First-principles data

MgHg3SeTe3 (space group Pmm2, no. 25) by r2SCAN+SOC => heat of formation -0.43 eV per atom
MnPdLaGe2 (space group I-4m2, no. 119) by HSE06 => heat of formation -0.87 eV per atom